DFT results

Compound; Space group; Case; Method; Direction-averaged hole mass from G0W0 [m_e]
Ca2Ta2O7; Imma; start: r²SCAN, carriers: holes; G0W0 from r²SCAN, with spin-orbit coupling where it matters, averaged at 300 K, over all directions; 2.57